DFT results

HgZn2O3 [P3m1]
functional: MACE-MPA-0 (machine-learned potential)
elastic constant C44: 16.78 GPa
Poisson's ratio (Hill average): 0.386
longitudinal speed of sound in a polycrystal: 4.330 km/s
transverse speed of sound in a polycrystal: 1.863 km/s
elastic Debye temperature: 259.0 K

gallium lutetium oxide GaLuO₃ [No. 146]
functional: GGA-PBEsol
elastic constant C44: 43.24 GPa

gold
functional: LDA
elastic constant C44: 66.83 GPa
Poisson's ratio (Hill average): 0.412
longitudinal speed of sound in a polycrystal: 3.661 km/s
transverse speed of sound in a polycrystal: 1.414 km/s
elastic Debye temperature: 187.1 K
measured: C44 42 GPa (fcc, 298 K), Poisson's ratio 0.42 (fcc, as drawn), longitudinal speed of sound 3240 m/s (293 K, hard-drawn), transverse speed of sound 1200 m/s (293 K, hard-drawn), Debye temperature 165 K (fcc, 0 K, calorimetric)

silicon carbide [No. 166]
functional: GFN1-xTB (tight binding)
elastic constant C44: 102.5 GPa

indium aluminum nitride InAl₂N₃ [No. 156]
functional: MACE-MPA-0 (machine-learned potential)
elastic constant C44: 71.19 GPa
Poisson's ratio (Hill average): 0.289
Vickers hardness (empirical estimate): 13.14 GPa
longitudinal speed of sound in a polycrystal: 7.837 km/s
transverse speed of sound in a polycrystal: 4.271 km/s
elastic Debye temperature: 615.6 K

Zr5C2N3 [R-3m]
functional: MACE-MPA-0 (machine-learned potential)
elastic constant C44: 180.7 GPa

Hg₂SSe [No. 115], lattice fixed to that of Cd₂SSe
functional: GGA-PBEsol
elastic constant C44: 14.72 GPa
Poisson's ratio (Hill average): 0.413
longitudinal speed of sound in a polycrystal: 3.146 km/s
transverse speed of sound in a polycrystal: 1.214 km/s
elastic Debye temperature: 137.5 K

Zr6PtGa2 [P-62m]
functional: SevenNet-0 (machine-learned potential)
elastic constant C44: 4.82 GPa
Poisson's ratio (Hill average): 0.462
longitudinal speed of sound in a polycrystal: 3.795 km/s
transverse speed of sound in a polycrystal: 1.013 km/s
elastic Debye temperature: 124.8 K

Sc-Y-Li compound ScY₆Li [No. 187]
functional: PET-MAD-S 1.6 (machine-learned potential)
elastic constant C44: 11.73 GPa

Zn₂HfSiO₆ [No. 146]
functional: SevenNet-0 (machine-learned potential)
elastic constant C44: 92.81 GPa

La-Ru-Pb compound LaRu₃Pb₂ [No. 191]
functional: PET-OMat-S (machine-learned potential)
elastic constant C44: 58.22 GPa

Al₂NP [No. 156]
functional: PET-MAD-S 1.6 (machine-learned potential)
elastic constant C44: 61.25 GPa